DFT results

1. rock-salt indium arsenide, Ge on the As site, on 1 of 16 sublattice sites: HISS density of states within about 0.4 eV of the Fermi energy 0.431 states/eV per atom
2. monoclinic Ti2V2Si3 in #12: DFT (PBEsol) density of states within about 0.4 eV of the Fermi energy 0.647 states/eV per atom
3. trigonal HfZrTa2Te8 in #164: vdW-DF density of states within about 0.4 eV of the Fermi energy 0.475 states/eV per atom
4. cubic RuPdGa2 in #225: vdW-DF density of states within about 0.4 eV of the Fermi energy 0.448 states/eV per atom
5. trigonal Ti5V7 in #164: DFT (PBEsol) density of states within about 0.4 eV of the Fermi energy 1.843 states/eV per atom
6. tetragonal RhPdNi2Ge2 in #99, neutral vacant Rh site, supercell of 24 atoms: r2SCAN+rVV10 density of states within about 0.4 eV of the Fermi energy 0.346 states/eV per atom
7. monoclinic Zr3Sc5Pb8 in #8: optB86b-vdW density of states within about 0.4 eV of the Fermi energy 0.628 states/eV per atom
8. trigonal La3RhIn3Si2 in #157, neutral vacant Si site, supercell of 27 atoms: HSE06 hybrid DFT density of states within about 0.4 eV of the Fermi energy 0.378 states/eV per atom
9. hexagonal Ti4InSnC2 in #187, neutral vacant Sn site, supercell of 32 atoms: r2SCAN meta-GGA density of states within about 0.4 eV of the Fermi energy 0.462 states/eV per atom
10. orthorhombic WMoGeSi3 in #63, Ga on the Ge site, 25% Ga substitution: WC density of states within about 0.4 eV of the Fermi energy 0.220 states/eV per atom
11. monoclinic In7As2Sb5 in #12: DFT (PBEsol) density of states within about 0.4 eV of the Fermi energy 0.543 states/eV per atom
12. Ba3Rh7B2 in C2/m, neutral Ba vacancy (20-fold site), 36-atom cell: DFT (PBEsol) density of states within about 0.4 eV of the Fermi energy 0.969 states/eV per atom
13. monoclinic Sr2Ga2Ge in #12, neutral Kr interstitial defect, supercell of 30 atoms: DFT (PBEsol) density of states within about 0.4 eV of the Fermi energy 0.417 states/eV per atom
14. rhombohedral Ta2RhC in #166, Mo on the Ta site, on 1 of 14 sublattice sites: HSE06 hybrid DFT density of states within about 0.4 eV of the Fermi energy 0.393 states/eV per atom
15. orthorhombic HfZr6C2N5 in #44, B on the N site (site 4 of 5), on 1 of 10 sublattice sites: DFT (PBEsol) density of states within about 0.4 eV of the Fermi energy 0.269 states/eV per atom
16. Ti6CO2 in P-31m, neutral C interstitial, 27-atom cell: MS-PBEl density of states within about 0.4 eV of the Fermi energy 0.685 states/eV per atom
17. orthorhombic AuBiOS in #67, neutral H interstitial defect, supercell of 32 atoms: WC density of states within about 0.4 eV of the Fermi energy 0.101 states/eV per atom
18. Ti6InBi in Pm-3: vdW-DF-cx density of states within about 0.4 eV of the Fermi energy 1.509 states/eV per atom
19. orthorhombic Ta2NbMoSe8 in #44, neutral vacant Se site (site 4 of 4), supercell of 24 atoms: r2SCAN meta-GGA density of states within about 0.4 eV of the Fermi energy 0.441 states/eV per atom
20. platinum: DFT (PBEsol) density of states within about 0.4 eV of the Fermi energy 1.520 states/eV per atom, Voigt–Reuss–Hill shear modulus 66.06 GPa, Young's modulus E in the Hill approximation 184.2 GPa, elastic modulus C11 360.3 GPa, elastic modulus C12 254.8 GPa, elastic modulus C44 76.83 GPa [lab value: shear modulus = 61 GPa (fcc, commercial purity), Young's modulus = 168 GPa (fcc), C11 = 346.7 GPa (single crystal, 300 K), C12 = 250.7 GPa (single crystal, 300 K), C44 = 76.5 GPa (single crystal, 300 K)]
21. Ni7Si in Fm-3m, neutral Si vacancy, 32-atom cell: DFT (PBEsol) density of states within about 0.4 eV of the Fermi energy 1.309 states/eV per atom, spin polarization near the Fermi level -39.71 %, highest spin magnetic moment among all atomic sites 0.522 μB
22. tetragonal Zr4RhGa in #97, neutral vacant Rh site, supercell of 24 atoms: HSE06 hybrid DFT density of states within about 0.4 eV of the Fermi energy 0.753 states/eV per atom
23. hexagonal Sr4Pd5Zn3 in #187, In on the Zn site (site 2 of 2), on 1 of 9 sublattice sites: HSE06 hybrid DFT density of states within about 0.4 eV of the Fermi energy 0.332 states/eV per atom
24. tetragonal Ti4ZnGe7 in #119, Si on the Ge site (site 3 of 5), 3.57% Si substitution: DFT-LDA density of states within about 0.4 eV of the Fermi energy 0.402 states/eV per atom
25. cubic PdSbF6 in #225, neutral vacant Pd site, supercell of 32 atoms: r2SCAN meta-GGA density of states within about 0.4 eV of the Fermi energy 0.452 states/eV per atom
26. rhombohedral LaRhPd2Al4 in #166: SG4 density of states within about 0.4 eV of the Fermi energy 0.494 states/eV per atom
27. tetragonal V3Mo2Pd in #123, neutral Mo-on-vanadium antisite defect (next to 4 Mo, 4 Pd and 6 V), supercell of 24 atoms: vdW-DF-cx density of states within about 0.4 eV of the Fermi energy 0.985 states/eV per atom
28. monoclinic Sr3CaPd4Cu2Ge6 in #8: HSE06 hybrid DFT density of states within about 0.4 eV of the Fermi energy 0.384 states/eV per atom, ΔH_mix relative to Ca2Pd2CuGe3 (Amm2) and Sr2Pd2CuGe3 (Amm2) -0.558 meV per atom
29. trigonal BaSi2 in P-3m1, Ta substituting for Ba, 5.56% Ta: WC density of states within about 0.4 eV of the Fermi energy 0.393 states/eV per atom
30. tetragonal Zr2AuAg in #139: DFT (PBEsol) density of states within about 0.4 eV of the Fermi energy 0.922 states/eV per atom
31. orthorhombic RuAl6 in #63, Mg on the Ru site, on 1 of 4 sublattice sites: r2SCAN+rVV10 density of states within about 0.4 eV of the Fermi energy 0.355 states/eV per atom
32. tetragonal Hf3ScAs2 in #115: DFT (PBEsol) (remark: doubtful) density of states within about 0.4 eV of the Fermi energy 0.651 states/eV per atom, ΔH_mix relative to Sc2As (P4/nmm) and Hf2As (P4/nmm) 52.20 meV per atom